When Pd$_5$MnCd$_4$ in P4/mmm, No. 123 (spins alternating (001) planes) is calculated with hybrid DFT (HSE06), the density of states within about 0.4 eV of the Fermi level is 0.287 states/eV per atom and the largest spin moment on one atom is 4.465 μB. We ran TASK on Y$_6$AsBi$_3$Sb$_2$ in C2, No. 5 (-1.5% uniaxial strain along [100]) and found that its density of states within about 0.4 eV of the Fermi level is 0.076 states/eV per atom. When WCu$_2$O$_5$ in C2/m, No. 12 is calculated with optB88-vdW, the density of states within about 0.4 eV of the Fermi level is 0.447 states/eV per atom and the largest spin moment on one atom is 0.000 μB. When CdAl$_5$Ag$_9$ in R3, No. 146 is calculated with BEEF-vdW, the density of states within about 0.4 eV of the Fermi level is 0.301 states/eV per atom. We ran DFT (PBEsol) on PtPdY$_3$La$_2$ in P$\bar{1}$, No. 2 (+1.5% biaxial strain in the (001) plane) and found that its density of states within about 0.4 eV of the Fermi level is 1.174 states/eV per atom, its energy relative to the unstrained cell is 3.193 meV/atom and its mean in-plane stress, positive in tension is 1.206 GPa. We ran DFT (LDA) on Ni$_6$PtCoSi$_8$ in Pm, No. 6 (-3% biaxial strain in the (001) plane, other dimensions held) and found that its density of states within about 0.4 eV of the Fermi level is 0.261 states/eV per atom. When Al$_6$Rh$_2$CuCo$_2$Ru in Pmm2, No. 25 is calculated with DFT (r2SCAN), the density of states within about 0.4 eV of the Fermi level is 0.364 states/eV per atom. When La2BiTe in Cmme (+1.5% biaxial strain in the (001) plane) is calculated with hybrid DFT (HSE06), the density of states within about 0.4 eV of the Fermi level is 0.408 states/eV per atom, the energy relative to the unstrained cell is 4.817 meV/atom and the mean in-plane stress, positive in tension is 1.432 GPa.